First-principles data

hybrid DFT (HSE06) predicts that NaZn2InTe4 (#82) has a volume of 33.1 A^3/atom.
HSE06+D3 gives chalcopyrite LiGaTe2 (I-42d) a formation energy from the elements of -0.71 eV atom⁻¹.
r2SCAN+rVV10 gives CaAc2Ge2 (#127) a formation energy from the elements of -0.85 eV atom⁻¹.
DFT (r2SCAN) gives a (0 0 1) slab of LiMg3Zn (#63) a work function of 3.90 eV.